Simulation summary

* In4Bi3P (space group P-43m): DFT (r2SCAN) volume 35.0 Å³ per atom
* YInGe2O7 (space group C2): PET-OMAD-S (machine-learned potential) volume 13.4 Å³ per atom